DFT results

compound & system & theory & closest nonbonded contact between adsorbate O and surface Ru [angstrom] \\
\hline
iPrOH adsorbed on Ru(0001), with a full layer of H in fcc hollows & coverage 0.99 × 10¹⁴ cm⁻², molecular state & r2SCAN+rVV10 & 3.12 \\